DFT results

When the (10-10) facet of Zn₂InGaO₅ (P6₃/mmc) is calculated with DFT (r2SCAN), the surface energy σ is 1.08 J/m².

When the (2 0 1) facet of SnH₄ (tin(IV) hydride) (C2/c) is calculated with r2SCAN+rVV10, the surface energy σ is 0.09 J/m².

We ran DFT (PBEsol) on the (10-10) facet of D019 WIr₃ (P6₃/mmc) and found that its surface energy σ is 3.26 J/m².

When the (3 1 1) facet of C₁₂N₂F₁₀ (C2/c) is calculated with r2SCAN+rVV10, the surface energy σ is 0.12 J/m².

When the (1 3 1) facet of SrBiO₂(NO₃) (Cm) is calculated with DFT (r2SCAN), the surface energy σ is 0.47 J/m².

When the (3 1 1) facet of Mg₂Ag₅Zn₅ (C2/m) is calculated with r2SCAN+rVV10, the surface energy σ is 1.10 J/m².

We ran DFT (r2SCAN) on the (0 0 1) facet of MoRh₂ (Cmcm) and found that its surface energy σ is 2.46 J/m².

We ran r2SCAN+rVV10 on the (3 3 2) facet of Th3P4-type Nd₃Se₄ and found that its surface energy σ is 0.81 J/m².

When the (0 1 0) facet of Nd₃Ir (Pnma) is calculated with DFT (r2SCAN), the surface energy σ is 0.85 J/m².

When the (111) surface of Hf2BN (Cmcm) is calculated with DFT (r2SCAN), the surface energy σ is 2.09 J/m².

When the (01-12) facet of Rb₆PdGe₂ (R-3m) is calculated with DFT (PBEsol), the surface energy σ is 0.13 J/m².

We ran DFT (r2SCAN) on the (011) surface of Pb7In16HfO40 (Fmm2) and found that its surface energy σ is 1.00 J/m².